Calculated properties

Q: What does PBE+D3(BJ) give for trigonal Ga2 In2 S1 Se3 (space group P3m1, no. 156) (remark: without LO-TO splitting)?
A: The top zone-centre optical mode is 291 cm⁻¹.

Q: What does mBJ give for tetragonal O2 Pb1 Te1 Ti1 (space group P4mm, no. 99)?
A: The m_h* (harmonic average over directions) is 0.526 m0.

Q: What does MACE-MPA-0 (machine-learned potential) give for trigonal Hg6 S5 Te1 (space group P3m1, no. 156) (remark: without LO-TO splitting)?
A: The top zone-centre optical mode is 253 cm⁻¹.

Task: estimate the LAK result for tetragonal Ge1 Hf1 O4 (space group P4̄m2, no. 115).
Answer: calculated lowest direct band-gap energy E_dir 1.772 eV

Task: estimate the DFT-PBE result for cubic Ti-Nb-Ru compound TiNbRu₂ (space group Fm3̄m, no. 225) (remark: without LO-TO splitting).
Answer: top zone-centre optical mode 209 cm⁻¹

Q: What does TPSS give for WFeCu2Sb2 (space group P4mm)?
A: The calculated bandgap is 0.00 eV.

Task: estimate the HSE06@PBE result for CdHgBr2I2 (space group P-4m2) (-1.5% biaxial strain in the (001) plane).
Answer: calculated lowest direct band-gap energy E_dir 2.125 eV

Q: What does HSE06@PBE give for monoclinic ordered Sn₀.₅Si₀.₅O₂ (space group P2₁, no. 4)?
A: The calculated bandgap is 4.94 eV.

Task: estimate the SevenNet-0 (machine-learned potential) result for Tl2InGaSe4 (space group I-42m) (+4.5% uniaxial strain along [001]).
Answer: atomic volume 29.3 Å³/atom

Task: estimate the DFT-PBEsol result for monoclinic ordered WGe₀.₅Si₁.₅ (space group P2/m, no. 10) (applied [001]–[010] shear of +3.38%).
Answer: DOS within ~0.4 eV of E_F 0.169 states/eV per atom, E_strained − E_unstrained 7.892 meV/atom and shearing stress (τ) 5.383 GPa

Q: What does MACE-MPA-0 (machine-learned potential) give for inverse perovskite Ti₃AlN ((001) plane strained biaxially by -0.75%)?
A: The atomic volume is 13.9 Å³/atom.

Q: What does DFT-PBE give for hexagonal Pd-Fe-Co compound PdFe₂Co (space group P6̄m2, no. 187) (remark: doubtful)?
A: The DOS within ~0.2 eV of E_F is 1.250 states/eV per atom.